1. KNaAg2(CO3)2 [#8], gap: HSE06, wavelength: 589, thickness: 500: an independent-particle absorption spectrum (r2SCAN, shifted to HSE06's gap) calculated height of the onset of absorption above the band gap 0.07 eV, spread of the onset of absorption between polarisations 1.07 eV, absorption coefficient at 589 nm 0.00 per μm, limiting solar efficiency of a film 500 nm thick 4.6 %, Abbe number 15.0
2. DyNiGe2 [#71]: DFT (PBE) energy of formation -0.70 eV per atom
3. Na5Fe2Au3O10 [C2/m]: r2SCAN+U energy of formation -1.23 eV per atom
4. NaMn2AsO6 [#146]: r2SCAN meta-GGA volume 10.4 Å³ per atom
5. TlBiSbTe2 [#166]: r2SCAN+rVV10 energy of formation -0.22 eV per atom
6. La2SnTe3 [#49]: HSEsol calculated band gap 0.00 eV
7. La3TiAs5 [P63/mcm]: DFT (PBE) calculated band gap 0.00 eV
8. Ga2HfBr6 [#162]: HSE06 hybrid DFT calculated band gap 2.96 eV
9. ScMn4Be8 [#139]: r2SCAN meta-GGA density 4.18 g/cm³, cohesive energy 3.79 eV/atom, states at Fermi level 0.498 per eV per atom
10. MoO2(OH)2 [Fmm2]: r2SCAN+D4 volume 10.6 Å³ per atom
11. CdCrF5 [#71]: r2SCAN+U+rVV10 energy of formation -2.76 eV per atom
12. EuNi2Ru2B4 [P42mc]: DFT (PBE) density 8.51 g/cm³, energy above competing phases 79 meV/atom, cohesive energy 5.88 eV/atom, states at Fermi level 0.73 per eV per atom
13. Cr2V3Se6 [#148]: r2SCAN meta-GGA net moment 0.82 μB per atom
14. Zn2P2Se6 (zinc phosphorus triselenide) [#148]: HSEsol volume 23.1 Å³ per atom
15. Cs3VO(CO3)(O2)2 [#8]: r2SCAN+rVV10 energy of formation -1.86 eV per atom
16. K2AgCuCl6 [#14]: r2SCAN+rVV10 (remark: the magnetic order is undecided) net moment 0.01 μB per atom
17. Cs5Ni4O9 [#71]: r2SCAN meta-GGA (remark: the magnetic order is undecided) largest atomic moment 0.90 μB, magnetisation 0.14 T, size of the spin polarisation at Fermi level 100 %, lead of parallel spins over the best other order 0.0 meV per magnetic atom
18. layered lithium cobalt oxide [#166]: r2SCAN+rVV10 net moment 0.00 μB per atom
19. Hf3Ge2 [#127]: DFT (PBE) volume 19.0 Å³ per atom
20. POCl2F [#14]: r2SCAN+D4 net moment 0.00 μB per atom
21. SrCu2O3 [Cmmm]: HSE06 hybrid DFT energy of formation -1.43 eV per atom
22. MnBeB [#63]: r2SCAN meta-GGA volume 7.9 Å³ per atom
23. K2PdSb2 [#63]: r2SCAN+rVV10 calculated band gap 0.00 eV
24. CeYSc2O6 [Pmn21]: r2SCAN+U volume 12.7 Å³ per atom
25. MnAl2Te4 [I-42m]: HSE06 hybrid DFT narrowing of the HSE06 gap on aligning the spins 0.54 eV, HSE06 gap with parallel spins 1.44 eV
26. RbSb2O5F [I-4m2]: HSE06 hybrid DFT calculated band gap 3.32 eV
27. NaN3 (sodium azide) [#140]: r2SCAN+rVV10 shear modulus 23 GPa, Young's modulus 57 GPa
28. Rb2BaCr2O8 [R-3m]: r2SCAN meta-GGA net moment 0.00 μB per atom
29. Tl2SrV4O12 [P4/mmm]: r2SCAN+rVV10 volume 17.7 Å³ per atom
30. hexagonal divanadium nitride: r2SCAN meta-GGA bulk modulus 287 GPa
31. Cr2SeS2 [C2/m]: r2SCAN meta-GGA volume 17.9 Å³ per atom
32. AlAsO4 [P21/c]: DFT (PBE) net moment 0.00 μB per atom